Calculated properties

formula, space group, case, method, formation enthalpy [eV]
Ge1 In4 La3, I4/mcm, "neutral antisite In on the La sublattice (In(La)) (10-fold site), supercell size: 32 atoms, reference: pure elements", DFT-r2SCAN, 2.7